With PBEsol, we obtain for AuNi6Rh [P4/mmm] a volume of 11.7 Å3/atom.

With rev-vdW-DF2, we obtain for NbPt2SSe5 [P3m1] (at p = 3 GPa) a volume of 19.9 Å3/atom.